Computed values

[HSE] Sb7O5F11 (C2), at 5 GPa: calculated minimum direct energy gap = 4.919 eV